Formula; Symmetry; Case; Method; Remark; Substitution energy [eV]
tetragonal magnesium vanadium rhodium boride (Mg2VRh5B2); P4/mbm; Ta-on-vanadium substitution, 1 in every 4 substituted; r2SCAN+rVV10; -; -0.16
In2GaP2As; P-3m1; Se substituting for As, 1 in 4; PBEsol+D3(BJ); doubtful: it includes the strain energy of another functional's geometry; -1.03
tetragonal scandium palladium telluride (ScPd5Te); P4/mmm; I-on-Te substitution, 1 in every 4 substituted; r2SCAN-L; doubtful: it includes the strain energy of another functional's geometry; 1.17
rhombohedral Ga5N4As; R3m; P-on-N substitution (site 2 of 4), 1 in every 16 substituted; r2SCAN; -; 1.31